Simulation summary

1. monoclinic Sn3SiSe5O3 (space group #5): SCAN+rVV10 (remark: doubtful: it includes the strain energy of another functional's geometry) mixing energy relative to Sn3SiO8 and Sn3SiSe8 in the C222 structure 318.0 meV per atom
2. monoclinic Ga6Cu6Y (space group #12), neutral Ga vacancy (V_Ga) (site 2 of 3), 26-atom cell, chemical potentials of the pure elements: DFT-HSE06 (remark: doubtful: it includes the strain energy of another functional's geometry) formation enthalpy 1.57 eV
3. Y2PdIn8 (space group P4/mmm), Ag substituting for In (site 1 of 3), 1 in 24: DFT-r2SCAN lattice parameter a 4.642 Å, unit-cell edge length c 12.01 Å, ⟨dNN⟩ (dopant site, 12-fold coordination) 3.231 Å, atomic volume change ΔΩ/Ω0 -0.973 %
4. monoclinic CuTi4Si4 (space group #12), neutral Si vacancy (V_Si) (9-fold site), cell size N_atoms = 27: HSEsol DOS near EF (about ±0.4 eV) 0.446 states/eV per atom
5. hexagonal Sn3Pd2IrLa3 (10-10) surface (space group #189), thickness t = 19.6 Å: DFT-HSE06 (remark: doubtful: it includes the strain energy of another functional's geometry) surface energy 1.06 J m⁻²
6. Zr3Au2Zn4 (space group C2/m): PET-OMat-S (machine-learned potential) lowest Γ-point phonon frequency excluding acoustic modes (imaginary reported as negative) 74.60 cm⁻¹
7. orthorhombic Al6GaP2As5 (space group #44), neutral Al vacancy (V_Al) (site 1 of 6), cell size N_atoms = 28: DFT-HSE06 (remark: doubtful: the cell, or its vacuum, may be too small for this result) calculated widest DOS gap near the Fermi level EF 1.187 eV
8. tetragonal Sn6SiO8 (space group #119), Pb substitutional on Sn (Pb_Sn), 1-in-12 replacement: B1WC calculated widest DOS gap near the Fermi level EF 2.181 eV, calculated energy gap between occupied and unoccupied states 2.181 eV
9. tetragonal InB4PSb4 (space group #82), neutral interstitial Sb (Sb_i), 30-atom cell, chemical potentials of the pure elements: DFT-r2SCAN formation enthalpy 5.31 eV
10. AgSn4Sb5 (space group I4/mmm), Ge substituting for Sn (site 2 of 2), 1 in 20: r2SCAN+SOC (remark: doubtful: the cells may differ in a second way, such as a distortion that only some of them made, so their differences needn't come from the stated change) DOS near EF (about ±0.4 eV) 0.458 states/eV per atom
11. tetragonal AlPd2Zr2Sb (1 1 0) surface (space group #122), thickness t = 8.8 Å: mTASK work function 3.31 eV
12. GdCu2O4 (space group I41/a), neutral Gd-on-Cu antisite, 28-atom cell: DFT-PBEsol DOS near EF (about ±0.4 eV) 0.354 states/eV per atom, spin polarization P close to the Fermi level 16.43 %, net spin magnetisation per cell 36.92 Bohr magnetons, largest on-site spin moment 6.877 Bohr magnetons
13. monazite-type lead(II) selenate (0 0 1) surface, thickness t = 10.5 Å: r2SCAN+rVV10 VBM depth below vacuum 7.82 eV
14. rhombohedral TlRbI2 (space group #160): MACE-MPA-0 (machine-learned potential) elastic modulus C44 6.86 GPa, polycrystalline Poisson's ratio ν (Hill average) 0.302, longitudinal acoustic velocity (polycrystalline average) 2.001 km s⁻¹, transverse acoustic velocity vT in polycrystalline form 1.065 km s⁻¹, Debye temperature from elastic constants 96.92 K
15. orthorhombic Cu5AuAg2 (space group #65): PET-MAD-S 1.6 (machine-learned potential) mixing energy relative to Au3Cu5 and Ag3Cu5 in the Cmmm structure 2.156 meV per atom
16. triclinic In3Hg2Ag3Te2Se6 (space group #1): r2SCAN+D4 V/N 29.4 Å3/atom
17. tetragonal UBi2 (uranium dibismuthide) (space group #129): HSE12 (remark: not the ground state) DOS near EF (about ±0.2 eV) 0.287 states/eV per atom, spin polarization P close to the Fermi level 5.61 %, largest on-site spin moment 2.058 Bohr magnetons [experimental value: ordered moment 2.1 μB (for U, 80 K)]
18. tetragonal ZnTl2MgF6 (space group #123): PET-MAD-S 1.6 (machine-learned potential) heat of formation -2.74 eV/atom
19. Rh7Pt5 (space group C2/m), Au substituting for Pt (next to 3 Pt and 9 Rh), 6.67% Au: DFT-HSE06 DOS near EF (about ±0.4 eV) 1.068 states/eV per atom
20. LaVO3 (space group R-3c): PBEsol+DMFT (remark: not the ground state) maximum long-time d-shell magnetic moment in the paramagnetic phase 1.897 Bohr magnetons, largest instantaneous d-shell magnetic moment 2.127 Bohr magnetons
21. FrMnSb (space group P4/nmm), Ge substituting for Sb, 1 in 8: r2SCAN+rVV10 net spin magnetisation per cell 0.966 Bohr magnetons, largest on-site spin moment 4.379 Bohr magnetons
22. LaH6P3O12 (space group P3), As substituting for P, 1 in 9: DFT-HSE06 (remark: doubtful) substitution energy E_sub 3.99 eV
23. trigonal CdCa2O3 (space group #164), N substitutional on O (N_O) (next to 3 Ca and 3 Cd), 1-in-12 replacement: DFT-r2SCAN (remark: doubtful: the run may have ended in a false, metastable or unconverged electronic or spin state) reflectance at 589 nm 9.403 %, refractive index at 589 nm 1.869, extinction coefficient at 589 nm 0.145
24. monoclinic ScY5Sb6 (space group #12): DFT-r2SCAN lattice parameter a 7.541 Å, unit cell dimension b 13.06 Å, unit-cell edge length c 7.542 Å